Q: What does HSE give for Pb7Sb2F20 (space group P-1, No. 2)?
A: The calculated minimum direct band gap is 5.66 eV and the calculated band gap with SOC is 5.23 eV.

Q: What does HSE give for Bi2In3Sb4S12Cl3 (space group C2/m)?
A: The calculated minimum direct band gap is 2.00 eV and the calculated band gap with SOC is 1.90 eV.

Task: estimate the HSE result for K5(O2)Br3 (space group Pcca, No. 54).
Answer: calculated minimum direct band gap 3.23 eV

Q: What does HSE give for radium technetium oxide (RaTcO3) (space group P63/mmc, No. 194)?
A: The calculated minimum direct band gap is 3.16 eV.

Q: What does HSE give for magnesium cadmium sulfide (Mg5CdS6) (space group C2/m, No. 12)?
A: The calculated minimum direct band gap is 3.08 eV, the calculated density is 3.27 g cm⁻³ and the formation energy ΔEcp relative to the most competing phases is 35 meV per atom.

Task: estimate the HSE result for Ag5Mn4Ga5CrTe15 (space group Cm).
Answer: calculated minimum direct band gap 1.13 eV, calculated density 5.42 g cm⁻³ and formation energy ΔEcp relative to the most competing phases 46 meV per atom

Q: What does PBE0 give for gadolinium gold oxide (GdAu3O6) (space group P-3, No. 147)?
A: The calculated minimum direct band gap is 4.28 eV, the calculated band gap with SOC is 4.02 eV, the calculated density is 10.30 g cm⁻³ and the formation energy ΔEcp relative to the most competing phases is -17 meV per atom.

Q: What does HSE give for lead selenide (PbSe4) (space group P212121, No. 19)?
A: The calculated minimum direct band gap is 1.70 eV and the calculated band gap with SOC is 1.58 eV.

Task: estimate the r²SCAN+rVV10 result for AgMg2GaSe4 (space group I-42m).
Answer: calculated minimum direct band gap 1.99 eV

Q: What does HSE give for 3R-copper indium oxide?
A: The calculated minimum direct band gap is 2.64 eV.

Task: estimate the r²SCAN result for PO2 (space group R3m, No. 160).
Answer: calculated minimum direct band gap 5.58 eV

Q: What does HSE give for hafnium zirconium tantalum oxide (HfZr2Ta2O11) (space group Pnna, No. 52)?
A: The calculated minimum direct band gap is 4.82 eV.